| formula | case | functional | remark | result |
|---|---|---|---|---|
| Si-N bond breaking in silicon nitride (modeled by the cluster Si(NHSiH3)2F-NHSiH3) by an aqueous etchant of HF plus H3PO4 | 3 extra explicit H2O, [preassociated etchant] = 1 M, associative alternative to the lowest-energy path found | ωB97M-V/SMD//B3LYP-D4 | this method missed its lab check; ωB97M-V's Si-N barriers are far below those from measured etch rates | effective activation Gibbs energy at 25 °C (maximum rise above the lowest preceding minimum, reactants included) 41.6 kJ mol⁻¹ |
| N-terminated (10-11) surface of epsilon-phase TaN containing one Mg-on-Ta point defect at a depth of 3.3 Å | - | rev-vdW-DF2 | - | Mg height above the topmost atoms of the clean surface -3.29 Å; deviation of the magnesium atom from the regular lattice position 0.05 Å; distance between Mg and the closest N atom 2.05 Å; distance between Mg and the closest Ta atom 2.96 Å; AIM atomic charge q_Mg 1.58 e; largest host-lattice atomic displacement u_max 0.16 Å |
| H-covered Ge(110) | reaction GeH3SiH3(g) + H* → SiH3* + GeH4(g) (exchange with a surface group; the two bonds swap partners) at a surface Ge atom, 1.36 nm² cell | HSE06-D3(BJ)//r²SCAN+rVV10 | not checked against measurements | energy of adsorption before reaction, with negative values for bound states -0.36 eV; energy of the separated products relative to the separated reactants -0.31 eV; reaction energy ΔE, separated reactants → adsorbed products (before desorption) -0.55 eV; desorption energy of the gaseous product 0.24 eV |
| reaction TiCpCl3* + Si* → TiCpCl2* + SiCl* on Si/Ti-terminated Ti5Si3(0001) | - | optB88-vdW//rev-vdW-DF2 | the same calculation in rev-vdW-DF2 missed its lab check; the program warned about an electronic state | ΔE‡ from the separately adsorbed reactants 1.54 eV |